cubic CsNa2Sb (Fm-3m) | HSE | calculated Eg^dir: 1.47 eV
hexagonal KLiSe (P6_3/mmc) | HSE | calculated Eg^dir: 3.43 eV